We ran ωB97M-V/C-PCM//B3LYP-D4 on aqueous Si-O scission with the HF/H3O⁺ pair as the etchant (Si(OSiH3)2(OH)-OH cluster for SiO2) (associative mechanism, not the lowest pathway located, 3 additional explicit waters, preformed etchant complex at 1 mol/L) (remark: this method missed its lab check) and found that its effective activation Gibbs energy at 25 °C (maximum rise above the lowest preceding minimum, reactants included) is 80.1 kJ/mol.
We ran r2SCAN-D4/SMD//B3LYP-D4 on the aqueous cleavage of the Si-O bond of SiF3-OSi(OH)3 (a cluster model of SiO2) by HF2⁻ (3 further explicit waters, etchant at 1 mol/L, associative path) (remark: this method missed its lab check) and found that its effective activation Gibbs energy at 25 °C (maximum rise above the lowest preceding minimum, reactants included) is 28.2 kJ/mol and its log10 of the per-bond transition state theory rate in s⁻¹ at 25 °C in 1 M etchant is 7.9.
We ran LC-ωPBE-D3(BJ)/SMD//B3LYP-D4 on the two-HF pathway for Si–N cleavage of the silicon nitride model cluster Si(OH)3-NHSiH3 in water (reactants plus 3 explicit H2O, preformed etchant complex conc. 1 M, associative mechanism) (remark: this method missed its lab check; ωB97M-V's Si-N barriers are far below those from measured etch rates) and found that its effective activation Gibbs energy at 25 °C (maximum rise above the lowest preceding minimum, reactants included) is 38.4 kJ/mol and its log₁₀(k_TST/s⁻¹) per bond (25 °C, [preassociated etchant] = 1 M) is 6.1.
We ran ωB97M-V/C-PCM//B3LYP-D4 on the aqueous cleavage of the Si-O bond of Si(OH)F2-OSi(OH)3 (a cluster model of SiO2) by HF2⁻ with NH4⁺ (3 further explicit waters, etchant at 1 mol/L, its parts already together, associative path) (remark: this method missed its lab check) and found that its effective activation Gibbs energy at 25 °C (maximum rise above the lowest preceding minimum, reactants included) is 33.9 kJ/mol and its log₁₀(k_TST/s⁻¹) per bond (25 °C, [preassociated etchant] = 1 M) is 6.9.
When the aqueous cleavage of the Si-As bond of Si(OH)3-AsH2 (a cluster model of arsenic-doped silicon) by OH⁻ (3 further explicit waters, etchant at 1 mol/L, associative path) is calculated with ωB97M-V/SMD//B3LYP-D4 (remark: this method missed its lab check), the effective activation Gibbs energy at 25 °C (maximum rise above the lowest preceding minimum, reactants included) is 54.9 kJ/mol, the log10 of the per-bond transition state theory rate in s⁻¹ at 25 °C in 1 M etchant is 3.2 and the decimal logarithm of the second-order Eyring rate coefficient per bond in dm³ mol⁻¹ s⁻¹ at 25 °C and infinite dilution is 5.4.
When the reaction of the F⁻ anion with SiF3–OSiH3 (model compound for SiO2) that cleaves the Si–O linkage in water (plus 3 explicit H2O, etchant conc. 1 M, proceeding associatively) is calculated with LC-ωPBE-D3(BJ)/SMD//B3LYP-D4 (remark: this method missed its lab check; rough, as its top isn't a saddle), the effective activation Gibbs energy at 25 °C (maximum rise above the lowest preceding minimum, reactants included) is 51.8 kJ/mol and the log10 of the per-bond transition state theory rate in s⁻¹ at 25 °C in 1 M etchant is 3.7.
When NH3-assisted hydrolysis of the Si–N bond in the silicon nitride cluster model Si(OH)3-N(SiH3)2 in aqueous solution (plus 3 explicit H2O, etchant conc. 1 M, proceeding associatively) is calculated with ωB97M-V/C-PCM//B3LYP-D4 (remark: this method missed its lab check; ωB97M-V's Si-N barriers are far below those from measured etch rates), the effective activation Gibbs energy at 25 °C (maximum rise above the lowest preceding minimum, reactants included) is 80.0 kJ/mol and the log10 of the per-bond transition state theory rate in s⁻¹ at 25 °C in 1 M etchant is -1.2.
We ran ωB97M-V/SMD//B3LYP-D4 on the aqueous cleavage of the Si-H bond of Si(BH3⁻)(SiH3)(OH)-H (a cluster model of silicon with boron) by F⁻ (plus 3 explicit H2O, etchant conc. 1 M, proceeding associatively) (remark: this method missed its lab check; continuum solvation is poor at so high a charge) and found that its effective activation Gibbs energy at 25 °C (maximum rise above the lowest preceding minimum, reactants included) is 105.3 kJ/mol, its log10 of the per-bond transition state theory rate in s⁻¹ at 25 °C in 1 M etchant is -5.7 and its decimal logarithm of the second-order Eyring rate coefficient per bond in dm³ mol⁻¹ s⁻¹ at 25 °C and infinite dilution is -5.7.
When the cleavage of the Si-N bond in Si(NH2)3-N(SiH3)2 (Si3N4 cluster model) by aqueous HF in the presence of H3PO4 (associative mechanism, not the lowest pathway located, 3 additional explicit waters, preformed etchant complex at 1 mol/L) is calculated with ωB97M-V/C-PCM//B3LYP-D4 (remark: this method missed its lab check; ωB97M-V's Si-N barriers are far below those from measured etch rates), the effective activation Gibbs energy at 25 °C (maximum rise above the lowest preceding minimum, reactants included) is 120.2 kJ/mol.
We ran ωB97M-V/C-PCM//B3LYP-D4 on the aqueous cleavage of the Si-N bond of Si(NH2)2(OH)-NHSiH3 (a cluster model of silicon nitride) by NH2OH (by its O) (plus 3 explicit H2O, etchant conc. 1 M, proceeding associatively) (remark: this method missed its lab check; probably overstates the barrier, as another protonated group would leave first; ωB97M-V's Si-N barriers are far below those from measured etch rates) and found that its effective activation Gibbs energy at 25 °C (maximum rise above the lowest preceding minimum, reactants included) is 80.1 kJ/mol and its log10 of the per-bond transition state theory rate in s⁻¹ at 25 °C in 1 M etchant is -1.2.
We ran r2SCAN-D4/SMD//B3LYP-D4 on the wet-etch step in which HF in water breaks the Ga-Sb bond of the GaSb cluster model Ga(OH)2(H2O)-SbH2 (with 3 extra explicit water molecules and 1 M etchant, via a direct route with no adduct, other than the lowest route identified) (remark: this method missed its lab check; the metal has fewer neighbors than in many solids, so may react far more easily than its film; the metal may hold too few waters; ωB97M-V's barriers on metals are below measured ones) and found that its effective activation Gibbs energy at 25 °C (maximum rise above the lowest preceding minimum, reactants included) is 114.5 kJ/mol.
We ran ωB97M-V/C-PCM//B3LYP-D4 on aqueous-phase Si–O bond scission via O-attack of NH2OH on the SiO2 model cluster Si(OH)2F-OSiH3 (3 added explicit waters, c(etchant) = 1 mol/L, associative path instead of the lowest path located) (remark: this method missed its lab check) and found that its effective activation Gibbs energy at 25 °C (maximum rise above the lowest preceding minimum, reactants included) is 91.1 kJ/mol.
When Si–N bond scission by water in the aqueous phase for silicon oxynitride modeled as the Si(OSiH3)3-NHSiH3 cluster (associative route in pure H₂O, 3 explicit waters in addition to the reactants) is calculated with PBE0-D3(BJ)/SMD//B3LYP-D4 (remark: this method missed its lab check; ωB97M-V's Si-N barriers are far below those from measured etch rates), the effective activation Gibbs energy at 25 °C (maximum rise above the lowest preceding minimum, reactants included) is 77.5 kJ/mol and the log₁₀(k_TST/s⁻¹) per bond (pure H₂O, 25 °C) is -0.8.
When the aqueous cleavage of the Si-N bond of Si(NHSiH3)(NH2)2-NH2 (a cluster model of silicon nitride) by acid hydrolysis with H3O⁺ (3 further explicit waters, etchant at 1 mol/L, associative path) is calculated with LC-ωPBE-D3(BJ)/SMD//B3LYP-D4 (remark: this method missed its lab check; ωB97M-V's Si-N barriers are far below those from measured etch rates), the effective activation Gibbs energy at 25 °C (maximum rise above the lowest preceding minimum, reactants included) is 29.7 kJ/mol and the log10 of the per-bond transition state theory rate in s⁻¹ at 25 °C in 1 M etchant is 7.6.
When aqueous-phase Ge–H bond cleavage by H2O in a GeH(GeH3)2–H cluster representing germanium (in neat water with 2 additional explicit waters, direct route without adduct formation) is calculated with PBE0-D3(BJ)/SMD//B3LYP-D4 (remark: this method missed its lab check; ωB97M-V's barriers for Ge and SiGe are far above those from measured etch rates), the effective activation Gibbs energy at 25 °C (maximum rise above the lowest preceding minimum, reactants included) is 209.8 kJ/mol and the log₁₀(k_TST/s⁻¹) per bond (pure H₂O, 25 °C) is -24.0.
When the aqueous cleavage of the Si-Si bond of Si(SiH3)(OH)2-SiH3 (a cluster model of silicon) by water (helped by H3PO4) (3 further explicit waters, etchant at 1 mol/L, an alternative to the lowest path found, associative path) is calculated with LC-ωPBE-D3(BJ)/SMD//B3LYP-D4 (remark: this method missed its lab check), the effective activation Gibbs energy at 25 °C (maximum rise above the lowest preceding minimum, reactants included) is 107.1 kJ/mol.
We ran PBE0-D3(BJ)/SMD//B3LYP-D4 on the aqueous cleavage of the Si-O bond of SiF2-O in the ring SiF2O(SiH2O)4 (a cluster model of SiO2) by HF2⁻ (3 further explicit waters, etchant at 1 mol/L, associative path) (remark: this method missed its lab check) and found that its effective activation Gibbs energy at 25 °C (maximum rise above the lowest preceding minimum, reactants included) is 34.0 kJ/mol and its log10 of the per-bond transition state theory rate in s⁻¹ at 25 °C in 1 M etchant is 6.8.
When the aqueous cleavage of the Si-O bond of SiF2-O in the ring SiF2O(SiH2O)3 (a cluster model of SiO2) by HF (plus 3 explicit H2O, etchant conc. 1 M, proceeding associatively) is calculated with LC-ωPBE-D3(BJ)/SMD//B3LYP-D4 (remark: this method missed its lab check), the effective activation Gibbs energy at 25 °C (maximum rise above the lowest preceding minimum, reactants included) is 47.0 kJ/mol and the log10 of the per-bond transition state theory rate in s⁻¹ at 25 °C in 1 M etchant is 4.6.
When the wet-etch step in which aqueous HF2⁻ cleaves the Si-Si bond of the Si(OSiH3)2(SiH3)-SiH3 cluster representing the silicon underlying the native oxide (plus 3 explicit H2O, etchant conc. 1 M, proceeding associatively) is calculated with ωB97M-V/SMD//B3LYP-D4 (remark: this method missed its lab check; B3LYP-D4 and ωB97M-V disagree, so the saddle may be misplaced), the effective activation Gibbs energy at 25 °C (maximum rise above the lowest preceding minimum, reactants included) is 56.6 kJ/mol, the log10 of the per-bond transition state theory rate in s⁻¹ at 25 °C in 1 M etchant is 2.9 and the decimal logarithm of the second-order Eyring rate coefficient per bond in dm³ mol⁻¹ s⁻¹ at 25 °C and infinite dilution is 2.9.
We ran r2SCAN-D4/SMD//B3LYP-D4 on the aqueous oxidation of the Ge-H bond of Ge(SiH3)2F-H (a cluster model of SiGe) by H2O2 (3 further explicit waters, etchant at 1 mol/L, a second alternative to the lowest path found, multistep oxidation) (remark: this method missed its lab check; rough, as a constrained structure stands in for a saddle; a closed shell was kept, though an open one is lower; ωB97M-V's barriers for Ge and SiGe are far above those from measured etch rates) and found that its effective activation Gibbs energy at 25 °C (maximum rise above the lowest preceding minimum, reactants included) is 86.3 kJ/mol.
When Si–H bond cleavage in the silicon cluster model SiH(SiH3)2-H by OH⁻ in aqueous solution (3 added explicit waters, c(etchant) = 1 mol/L, associative path instead of the lowest path located) is calculated with ωB97M-V/C-PCM//B3LYP-D4 (remark: this method missed its lab check), the effective activation Gibbs energy at 25 °C (maximum rise above the lowest preceding minimum, reactants included) is 69.1 kJ/mol.
We ran r2SCAN-D4/SMD//B3LYP-D4 on the aqueous cleavage of the Si-Si bond of Si(OSiH3)(SiH3)(OH)-SiH3 (a cluster model of silicon with oxygen) by HF (3 further explicit waters, etchant at 1 mol/L, an alternative to the lowest path found, associative path) (remark: this method missed its lab check) and found that its effective activation Gibbs energy at 25 °C (maximum rise above the lowest preceding minimum, reactants included) is 72.3 kJ/mol.
We ran ωB97M-V/C-PCM//B3LYP-D4 on the aqueous cleavage of the Hf-O bond of Hf(OH)3-OZr(OH)3 (a cluster model of doped or mixed HfO2) by water (3 further explicit waters, in pure water, hydrolysis) (remark: this method missed its lab check; the metal has fewer neighbors than in many solids, so may react far more easily than its film; the metal may hold too few waters; ωB97M-V's barriers on metals are below measured ones; forms with a further bridge, which can be much lower, were left out) and found that its effective activation Gibbs energy at 25 °C (maximum rise above the lowest preceding minimum, reactants included) is 69.1 kJ/mol and its log₁₀(k_TST/s⁻¹) per bond (pure H₂O, 25 °C) is 0.7.
When the reaction GeH2(OH)-GeH3 + H2O (Ge-Ge cleavage, aqueous, Ge cluster model) (in neat water with 3 additional explicit waters, direct route without adduct formation) is calculated with ωB97M-V/SMD//B3LYP-D4 (remark: this method missed its lab check; ωB97M-V's barriers for Ge and SiGe are far above those from measured etch rates), the effective activation Gibbs energy at 25 °C (maximum rise above the lowest preceding minimum, reactants included) is 146.6 kJ/mol and the log₁₀(k_TST/s⁻¹) per bond (pure H₂O, 25 °C) is -12.9.